{"formula": "α-quartz silica", "case": "substitutional S impurity at the O site next to a substitutional Mg impurity at the Si site, charge -2, atom: S with 1 Si at 2.00 Å and 1 Mg at 2.37 Å, part of the defect", "xc": "r2SCAN ΔSCF", "remark": "such values missed their lab check, which had only other elements", "ΔE_B(S 2p) relative to S_O (q = 0) [eV]": -3.28, "initial-state contribution to the S 2p core-level shift relative to substitutional S on the O site in charge state 0 [eV]": -3.22, "final-state component of the S 2p CLS (vs. S_O with q = 0) [eV]": -0.06}